We ran PBEsol on BiCdCu [F-43m, no. 216] and found that its atomic volume is 22.0 A^3/atom.
We ran r2SCAN on PSbSr$_{2}$Zn [Ima2, no. 46] and found that its atomic volume is 28.7 A^3/atom.
When a neutral vacant H site (site 2 of 2) in AlCsF$_{4}$H$_{4}$O$_{2}$ [C2/c, no. 15] (24-atom cell, from the pure elements) is calculated with HSE06, the E$_{f}$ is 3.55 eV.
We ran HSE06 on the (110) surface of MnFe2Ge [Fm-3m] (6.0 Å film) and found that its calculated energy gap is 0.00 eV.